DFT results

Mo(C$_6$H$_6$)$_2$(a) → Mo(C$_6$H$_6$)(a) + C$_6$H$_6$(a) on oxygen-precovered molybdenum (110) at 11.4 O nm⁻², cell cross-section 1.75 nm^2
functional: optB88-vdW//rev-vdW-DF2
remark: the same calculation in rev-vdW-DF2 missed its lab check on clean surfaces' barriers; the layer rearranges into a higher form than its reference, and a lower one may exist; the layer has a lower arrangement that the search missed; the path may rise further; only an estimate, as no saddle converged
reverse activation energy relative to the separately adsorbed products: 1.38 eV

SiH$_4$* → SiH$_3$* + H* on Ru/Si-terminated CsCl-type RuSi(110) with 8.2 Cl/nm² preadsorbed, cell cross-section 0.97 nm^2
functional: RPBE//rev-vdW-DF2
remark: the surface itself rearranges; the layer rearranges into a lower form than its reference; the layer has a lower arrangement that the search missed; the layer rearranges into a higher form than its reference, and a lower one may exist; the search may have missed a lower arrangement of the layer
reverse activation energy relative to the separately adsorbed products: 0.27 eV

H$_2$O* + F* → HF* + OH* over Ru(0001) at an F precoverage of 11.8 per nm², cell cross-section 1.02 nm^2
functional: optB88-vdW//rev-vdW-DF2
remark: the same calculation in rev-vdW-DF2 missed its lab check on clean surfaces' barriers; an adsorbed state may be short-lived
reverse activation energy relative to the separately adsorbed products: 0.54 eV

reaction H2O* + O* → 2 OH* on Si-terminated NbSi2(10-12) precovered with 13.7 O per nm², cell cross-section 1.53 nm^2
functional: optB88-vdW//rev-vdW-DF2
remark: the same calculation in rev-vdW-DF2 missed its lab check on clean surfaces' barriers; the surface itself rearranges; the layer has a lower arrangement that the search missed; the layer rearranges into a higher form than its reference, and a lower one may exist; may include a further rebuilding of the surface; the barrier may be too low, as DFT didn't follow the whole path
reverse activation energy relative to the separately adsorbed products: 3.03 eV

reaction H2O* + O* → 2 OH* on Al/Co-terminated CoAl(110) precovered with 6.6 AlCl per nm², cell cross-section 0.91 nm^2
functional: optB88-vdW//rev-vdW-DF2
remark: the same calculation in rev-vdW-DF2 missed its lab check on clean surfaces' barriers
reverse activation energy relative to the separately adsorbed products: 0.53 eV
difference in gas-referenced transition-state energy between the covered and clean surfaces (covered − clean): 0.46 eV

the reaction Si3H8* → SiH3SiH2SiH2* + H* on Ni-terminated δ-Ni2Si(100) (axes b < a < c) precovered with 5.7 Cl per nm², 1.05 nm² cell
functional: RPBE//rev-vdW-DF2
remark: an adsorbate has partly split
reverse activation energy relative to the separately adsorbed products: 0.93 eV

SiH$_3$CH$_3$(ads) → CH$_3$(ads) + SiH$_3$(ads) on the Si-terminated (10-12) surface of TaSi$_2$ at a N(CH$_3$)$_2$ precoverage of 3.9 nm⁻², cell cross-section 1.53 nm^2
functional: r2SCAN+rVV10//rev-vdW-DF2
remark: the same calculation in rev-vdW-DF2 missed its lab check on clean surfaces' barriers; the surface itself rearranges; the layer rearranges into a higher form than its reference, and a lower one may exist; only an estimate, as no saddle converged
reverse activation energy relative to the separately adsorbed products: 2.39 eV